Computed values

According to DFT (r2SCAN), In2Ga4As5Sb [P3m1] (+2% uniaxial strain along [11-20]) has a mean transverse strain ε_trans of -0.471 %. According to DFT (PBEsol), CdZnSe2 [P3m1] (-3% uniaxial strain along [1-100]) has a mean transverse strain ε_trans of 0.992 %.